DD-PBE0 on HSE06 geometries gives germanium-site yttrium in rutile GeO₂ [No. 136] (charge 0, spin 1/2, about Cs symmetry, nucleus: Ge with 6 O at 1.87 to 1.92 Å, 3.22 Å from the atom with the most spin) a germanium-73 quadrupole coupling constant (QCC) of 19.2 MHz and a Voronoi spin population of the atom of -0.001 electrons.